{"formula": "Li2SnN2", "sg": "P-3m1", "xc": "PBEsol", "V/N [Å³/atom]": 10.0}
{"formula": "silver", "xc": "PBE+D3(BJ)", "remark": "doubtful", "mean density of states in a window of roughly ±0.2 eV centred on EF [states/eV per atom]": 0.262}
{"formula": "Ga4PAs2Sb", "sg": "Amm2, no. 38", "xc": "GFN1-xTB (tight binding)", "V/N [Å³/atom]": 24.8}
{"formula": "scandium gallium nitride (Sc4GaN5)", "sg": "C2/m, no. 12", "xc": "PBE", "me* [mₑ]": 0.31}
{"formula": "RhCo intermetallic", "sg": "P-6m2, no. 187", "xc": "PBEsol", "density [g/cm^3]": 11.03, "average nearest-neighbor distance ⟨dNN⟩ [Å]": 2.496, "lattice parameter along the a axis [Å]": 2.609, "length of lattice vector c [Å]": 16.54}
{"formula": "Zr2CN", "sg": "R-3m, no. 166", "case": "+3% biaxial strain parallel to (0001), zero out-of-plane strain", "xc": "r2SCAN", "average nearest-neighbor distance ⟨dNN⟩ [Å]": 2.369, "minimum first-shell distance around Zr [Å]": 2.364, "distance from zirconium to the furthest atom in its first coordination sphere [Å]": 2.382}
{"formula": "SnSiO4", "sg": "F-43m, no. 216", "case": "in the GeSiO4 lattice", "xc": "PBEsol+U", "me* [mₑ]": 0.59}
{"formula": "Cd4TeSSe2", "sg": "P3m1, no. 156", "case": "+1.5% (0001) biaxial strain", "xc": "PBEsol", "strain perpendicular to the (0001) plane [%]": -1.387}
{"formula": "zirconium ruthenium nitride (ZrRuN2)", "sg": "P4/mmm, no. 123", "case": "in the ZrCrN2 lattice", "xc": "PBE", "mean density of states in a window of roughly ±0.2 eV centred on EF [states/eV per atom]": 0.720, "average vF [10⁵ m/s]": 3.263, "spin polarization P close to the Fermi level [%]": -32.80, "maximum local spin moment [μ_B]": 0.453}
{"formula": "PbSiC2", "sg": "R3m", "xc": "PBE", "me* [mₑ]": 0.27}
{"formula": "titanium tin sulfide (TiSn2S6)", "sg": "P-3m1, no. 164", "case": "+1.2% (0001) biaxial strain", "xc": "LDA", "computed lowest direct band-gap energy E_dir [eV]": 0.366}
{"formula": "Fe6PtNi intermetallic", "sg": "P4/mmm, no. 123", "case": "-2% (001) biaxial strain", "xc": "PET-OMat-S (machine-learned potential)", "remark": "doubtful: it relaxed to a cell whose proportions differ from the given one's by over 8%", "strain-induced change in total energy [meV/atom]": 2.167, "average in-plane stress (tensile positive) [GPa]": -1.214}
{"formula": "SnSiGe2", "sg": "Pmm2, no. 25", "xc": "PBE", "wavenumber of the lowest-lying optical phonon at the Brillouin zone centre (negative if imaginary) [cm^-1]": 71.00}
{"formula": "Au3AgSn4 intermetallic", "sg": "R3, no. 146", "case": "+1% (0001) biaxial strain", "xc": "r2SCAN", "mean density of states in a window of roughly ±0.2 eV centred on EF [states/eV per atom]": 0.442}
{"formula": "fcc thallium", "xc": "WC", "mean density of states in a window of roughly ±0.2 eV centred on EF [states/eV per atom]": 0.568, "orientationally averaged unscreened plasma frequency [eV]": 9.184, "product of resistivity and electron mean free path, averaged over directions [10⁻¹⁶ Ω m²]": 7.880}
{"formula": "hafnium vanadium nitride (HfVN2)", "sg": "P-6m2, no. 187", "xc": "PBEsol", "V/N [Å³/atom]": 10.0}